First-principles data

Y8SiTe3Se3 (R-3m, No. 166) by r2SCAN+rVV10 → nearest-neighbour Y–Si distance 2.81 Å, nearest-neighbour Y–Se distance 2.83 Å, nearest-neighbour Y–Te distance 3.06 Å
Ag2Mn3Br8 (R-3m, No. 166) by r2SCAN+U+rVV10 → nearest-neighbour Mn–Br distance 2.69 Å, nearest-neighbour Ag–Br distance 2.89 Å
Sc2Ni9In (R-3m, No. 166) by r²SCAN → minimum Ni–Ni interatomic distance 2.36 Å, nearest-neighbour Sc–Ni distance 2.70 Å, nearest-neighbour Ni–In distance 2.75 Å
CaMgAu4 (C2/m) by r²SCAN → nearest-neighbour Mg–Au distance 2.83 Å, nearest-neighbour Ca–Au distance 3.05 Å
KLiSnAs2 (C2/m, No. 12) by r2SCAN+rVV10 → nearest-neighbour Li–As distance 2.53 Å, nearest-neighbour Sn–As distance 2.60 Å, nearest-neighbour K–As distance 3.32 Å
Ba3MnAs3 (Cmce, No. 64) by r2SCAN+rVV10 → nearest-neighbour Mn–As distance 2.50 Å, nearest-neighbour Ba–As distance 3.29 Å, nearest-neighbour Ba–Mn distance 3.32 Å
ZrNbCo (Fmmm, No. 69) by r²SCAN → minimum Co–Co interatomic distance 2.61 Å, nearest-neighbour Nb–Co distance 2.64 Å, nearest-neighbour Zr–Co distance 2.66 Å
LiMg2AtO6 (R3, No. 146) by r²SCAN → nearest-neighbour At–O distance 1.99 Å, nearest-neighbour Li–O distance 2.02 Å, nearest-neighbour Mg–O distance 2.04 Å
Sr2PaScSb4 (P2/m, No. 10) by r2SCAN+rVV10 → nearest-neighbour Sc–Sb distance 3.00 Å, nearest-neighbour Pa–Sb distance 3.03 Å, nearest-neighbour Sr–Sb distance 3.31 Å
SrNiSi (P21/c) by r²SCAN → nearest-neighbour Ni–Si distance 2.22 Å, nearest-neighbour Sr–Ni distance 2.94 Å
ScCuAuIn (F-43m) by r²SCAN → nearest-neighbour Cu–In distance 2.84 Å, nearest-neighbour Sc–Au distance 2.84 Å, nearest-neighbour Sc–Cu distance 2.84 Å
FrSeH (I4/m, No. 87) by r2SCAN+rVV10 → nearest-neighbour H–Se distance 1.48 Å, nearest-neighbour Fr–Se distance 3.80 Å
CoRh5Pt6 (Immm) by r²SCAN → nearest-neighbour Rh–Pt distance 2.68 Å, nearest-neighbour Co–Pt distance 2.70 Å, minimum Rh–Rh interatomic distance 2.70 Å
VNiSb (P4/nmm, No. 129) by r²SCAN → nearest-neighbour Ni–Sb distance 2.60 Å, nearest-neighbour V–Ni distance 2.65 Å
Fe2Pd9Cu (P4/mmm, No. 123) by r²SCAN → nearest-neighbour Fe–Pd distance 2.68 Å, minimum Pd–Pd interatomic distance 2.72 Å, nearest-neighbour Pd–Cu distance 2.73 Å
MgTiPtGa (F-43m) by r²SCAN → nearest-neighbour Mg–Ga distance 2.74 Å, nearest-neighbour Ti–Pt distance 2.74 Å
NdFe12B6 (R-3m, No. 166) by r²SCAN → nearest-neighbour Fe–B distance 2.07 Å, nearest-neighbour Nd–B distance 3.04 Å
Sc5Ta (Amm2) by r²SCAN → minimum Sc–Sc interatomic distance 3.09 Å, nearest-neighbour Sc–Ta distance 3.09 Å
FrGa3Cl8 (C2/m, No. 12) by r2SCAN+rVV10 → nearest-neighbour Ga–Cl distance 2.17 Å, nearest-neighbour Fr–Cl distance 3.54 Å
LiPuRuRh (F-43m, No. 216) by r²SCAN → nearest-neighbour Li–Rh distance 2.73 Å, nearest-neighbour Li–Ru distance 2.73 Å, nearest-neighbour Pu–Ru distance 2.73 Å
Ti2Co2Ir2ZnAl (P-4m2) by r²SCAN → nearest-neighbour Ir–Al distance 2.57 Å, nearest-neighbour Ti–Ir distance 2.57 Å, nearest-neighbour Co–Zn distance 2.59 Å, nearest-neighbour Ti–Co distance 2.59 Å
La2MgMnO6 (R-3) by r2SCAN+U → nearest-neighbour Mn–O distance 1.90 Å, nearest-neighbour Mg–O distance 2.04 Å, nearest-neighbour La–O distance 2.44 Å
CeB12H12 (P31c, No. 159) by r²SCAN → nearest-neighbour B–H distance 1.20 Å, nearest-neighbour Ce–H distance 2.56 Å
Y3NiHg2In3 (P-62m) by r²SCAN → nearest-neighbour Ni–In distance 2.73 Å, nearest-neighbour Hg–In distance 2.97 Å, nearest-neighbour Y–Ni distance 3.00 Å
fluoranil (P21/c, No. 14) by r2SCAN+rVV10 → nearest-neighbour C–O distance 1.22 Å, nearest-neighbour C–F distance 1.32 Å
ScHfPd3 (C2/m, No. 12) by r²SCAN → nearest-neighbour Hf–Pd distance 2.67 Å, nearest-neighbour Sc–Pd distance 2.70 Å
Tl2MnBr3F (Immm) by r2SCAN+U+rVV10 → nearest-neighbour Mn–F distance 2.03 Å, nearest-neighbour Mn–Br distance 2.70 Å, nearest-neighbour Tl–Br distance 3.30 Å
EuYIn2 (P4/mmm) by r²SCAN → nearest-neighbour Y–In distance 3.25 Å, nearest-neighbour Eu–In distance 3.41 Å
SrPd4Te2 (P42/mnm) by r²SCAN → nearest-neighbour Pd–Te distance 2.70 Å, nearest-neighbour Sr–Te distance 3.22 Å
Ca2Rh2Zn15 (R-3m, No. 166) by r²SCAN → minimum Zn–Zn interatomic distance 2.52 Å, nearest-neighbour Rh–Zn distance 2.69 Å, nearest-neighbour Ca–Rh distance 2.96 Å
Ce3Pb3Sn4 (Cmmm) by r²SCAN → minimum Sn–Sn interatomic distance 3.02 Å, nearest-neighbour Ce–Pb distance 3.30 Å, nearest-neighbour Pb–Sn distance 3.30 Å, nearest-neighbour Ce–Sn distance 3.33 Å
LaPdAu (Cmcm) by r²SCAN → minimum Pd–Pd interatomic distance 2.71 Å, nearest-neighbour Pd–Au distance 2.79 Å, nearest-neighbour La–Pd distance 3.01 Å